O4SnV (space group Cmmm, #65) by r2SCAN+U and HSE06 → highest polar longitudinal frequency 854 cm-1
ClHYb (space group P4/nmm, #129) by DFT (r2SCAN) → highest polar longitudinal frequency 1101 cm-1